First-principles data

| crystal | symmetry | system | theory | remark | ΔEf [eV] |
|---|---|---|---|---|---|
| tetragonal Ir3RhIn4 | #139 | neutral antisite In on the Ir sublattice (InIr) (14-fold site), 32-atom cell, from the pure elements | DFT (r2SCAN) | - | 1.87 |
| tetragonal Ca2Pt7GaP3 | #119 | neutral Pt vacancy (VPt) (site 1 of 4), 26-atom cell, from the pure elements | r2SCAN+D3(BJ)-ATM+SOC | doubtful: it includes the strain energy of another functional's geometry | 1.23 |
| pyrite-type palladium pernitride | #205 | neutral Li in an interstitial position (Li_{i}), 48-atom cell, Pd-rich | MACE-MPA-0+D3(BJ) (machine-learned potential) | - | -0.23 |
| AsP | - | neutral P vacancy (VP) in a sheet, 32-atom cell, P-rich | PET-MAD-S 1.6 (machine-learned potential) | - | 1.61 |
| rhombohedral Al7P6As | #160 | neutral P vacancy (VP) (site 5 of 6), 56-atom cell, from the pure elements | MACE-MPA-0 (machine-learned potential) | - | 3.47 |
| rhombohedral Ba2Pd6SiP | #166 | neutral Ba vacancy (VBa), 30-atom cell, from the pure elements | DFT (r2SCAN) | - | 3.55 |
| rhombohedral K4RuN6O12 | #148 | neutral N vacancy (VN), 46-atom cell, from the pure elements | MACE-MPA-0 (machine-learned potential) | - | 1.21 |
| tetragonal IrRh5S8 | #119 | neutral antisite Rh on the S sublattice (RhS) (next to 1 Ir and 3 Rh), 28-atom cell, from the pure elements | r2SCAN+D3(BJ) | doubtful | 3.45 |
| cubic ZrFeRhGa | #216 | neutral Fe vacancy (VFe), 32-atom cell, from the pure elements | mBEEF | doubtful: it includes the strain energy of another functional's geometry | 0.43 |
| monoclinic Cd2HgTe3 | #5 | neutral antisite Hg on the Te sublattice (HgTe) (3-fold site), 24-atom cell, from the pure elements | PET-OMAD-S+D3(BJ) (machine-learned potential) | - | 1.08 |
| orthorhombic Sc3Ir2Cu | #65 | neutral Sc vacancy (VSc) (14-fold site), 24-atom cell, from the pure elements | DFT-PBEsol | - | 3.67 |
| monoclinic vanadium(V) oxide | #9 | neutral O vacancy (Vac_{O}) (site 3 of 5), 28-atom cell, V-rich | r2SCAN+rVV10 | - | -0.38 |
| tetragonal BaZnGa2Al | #119 | neutral antisite Al on the Ga sublattice (AlGa), 25-atom cell, from the pure elements | DFT-PBEsol | - | 0.40 |
| inverse Heusler Fe2NiGa | - | neutral antisite Ga on the Ni sublattice (GaNi), 32-atom cell, from the pure elements | SevenNet-0 (machine-learned potential) | - | 0.58 |
| LiVO2 | I41/amd | neutral Li interstitial, 32-atom cell, from the pure elements | DFT-PBEsol | - | 2.10 |
| cubic Ni6Zn2C | #225 | neutral Ni vacancy (VNi), 36-atom cell, from the pure elements | hybrid DFT (HSE06) | doubtful: it includes the strain energy of another functional's geometry | 1.61 |
| orthorhombic Ga2Al3As4Sb | #44 | neutral Al vacancy (VAl) (site 3 of 3), 30-atom cell, from the pure elements | DFT-PBEsol | doubtful | 3.86 |
| monoclinic potassium neodymium tungstate | #12 | neutral W vacancy (VW) (4-fold site), 24-atom cell, from the pure elements | TM | doubtful: it includes the strain energy of another functional's geometry | 11.99 |
| tetragonal RhNiZn2 | #123 | neutral antisite Ni on the Zn sublattice (NiZn), 32-atom cell, from the pure elements | MACE-MPA-0 (machine-learned potential) | - | 1.11 |
| K2SiAs2 | Ibam | neutral Ne interstitial, 30-atom cell, from the pure elements | PET-MAD-S 1.6 (machine-learned potential) | - | 0.55 |
| tetragonal HfPtPdCu | #119 | neutral antisite Cu on the Pt sublattice (CuPt), 32-atom cell, from the pure elements | DFT (r2SCAN) | - | 1.72 |
| trigonal Ba3Sc2ZrO9 | #164 | neutral native O interstitial (O_{i}), 30-atom cell, from the pure elements | DFT-PBEsol | - | 0.62 |
| trigonal NbW3S3Se5 | #156 | neutral S vacancy (VS) (site 1 of 3), 36-atom cell, from the pure elements | DFT (LDA) | doubtful: it includes the strain energy of another functional's geometry | 3.95 |
| orthorhombic MoIn2SbO8 | #65 | neutral O vacancy (VO) (next to 2 In and 1 Sb), 24-atom cell, from the pure elements | DFT (r2SCAN) | not the ground state | 3.47 |
| tetragonal Sr4RuFe3O12 | #123 | neutral native O interstitial (O_{i}), 40-atom cell, from the pure elements | r2SCAN+rVV10 | - | 4.50 |
| tetragonal Hf2TiZrO8 | #82 | neutral Ti vacancy (VTi), 48-atom cell, from the pure elements | DFT-PBEsol | - | 15.41 |
| hexagonal Nb2Cr3Si | #194 | neutral antisite Cr on the Nb sublattice (CrNb), 36-atom cell, from the pure elements | SCAN+rVV10 | doubtful: it includes the strain energy of another functional's geometry | 1.82 |
| tetragonal ZrVPt6 | #123 | neutral antisite Pt on the Zr sublattice (Pt_{Zr}), 32-atom cell, from the pure elements | DFT (r2SCAN) | - | 4.30 |
| monoclinic LaPd6Cu6 | #12 | neutral Pd vacancy (VPd) (site 2 of 3), 26-atom cell, from the pure elements | r2SCAN+SOC | doubtful: it includes the strain energy of another functional's geometry | 1.45 |
| triclinic In4AsSb3 | #2 | neutral antisite In on the Sb sublattice (InSb) (site 2 of 2), 32-atom cell, from the pure elements | AM05 | doubtful: it includes the strain energy of another functional's geometry | -0.06 |
| In2Al3P5 | I-4m2 | neutral P vacancy (next to 2 Al and 2 In), 30-atom cell, from the pure elements | TPSS | doubtful: it includes the strain energy of another functional's geometry | 3.21 |
| tetragonal GeP | I4mm | neutral H interstitial, 32-atom cell, P-rich | DFT (LDA) | doubtful: it includes the strain energy of another functional's geometry | 0.47 |